- hydroxylated (101) face of α-cristobalite SiO$_2$ with 4.9 OH nm⁻² present as single silanols, band of the bend of OH bonded to Si (the 2nd highest in wavenumber of 3 such; one mode per cell) at the reacting site after the step O-H* + RuCpEt(CO)2 → O-Ru(C5H5)(CO)2* + C2H6, slab model with a cell area of 1.6 nm²: r2SCAN+rVV10 (remark: the product may have lower forms) band composition (share of the assigned motion) 67 %